DFT results

An O atom (bonded to 1 In, 1 Ga and 1 Zn; 2.93 Å from the defect) at interstitial H (charge -1; as H on metal; nearest metals Ga at 1.6 Å, Zn at 2.4 Å, Ga at 3.3 Å, Zn at 3.4 Å and Zn at 3.5 Å) in amorphous InGaZnO4 of low density (4.75 g/cm³) was studied in LAK on r²SCAN geometries (remark: such values missed their lab check; a learned potential made the glass; usually not the lowest form at this charge), where its quadrupole coupling C_Q of ¹⁷O equals 3.87 MHz.

The etch step (*O)Si(OH)3 + HF(g) → *OH + SiF(OH)3(g) (HF breaking the last Si-O back bond; once the site has reacted with 1 H2O) on α-quartz SiO$_2$(0001) surface with 9.7 geminal OH groups per nm² (1.44 nm² cell) was studied in HSE06-D3(BJ)//r²SCAN+rVV10 with a ωB97M-V cluster correction (remark: r2SCAN+rVV10 missed its lab check on barriers), where its activation barrier (from the adsorbed state) equals 1.24 eV, its transition-state energy (relative to the separated reactants) equals 0.96 eV, its reverse barrier (from the adsorbed products) equals 1.73 eV and its overall barrier (largest rise from any state to a later one, desorption included) equals 1.24 eV.